Sr2NaSiI [P4mm, #99], uniaxial strain ε = +2% along [001] | r²SCAN | mean atomic volume 44.3 Å3/atom
RbMgBO3 [P63/mmc] | PBEsol | mean atomic volume 11.6 Å3/atom